First-principles data

Sr2Bi2MnO6 [Imm2] by r2SCAN => calculated density 7.02 g/cm^3, formation energy ΔEcp relative to the most competing phases 99 meV atom⁻¹, cohesion energy 4.66 eV atom⁻¹, density of states at the Fermi level 0.10 per eV per atom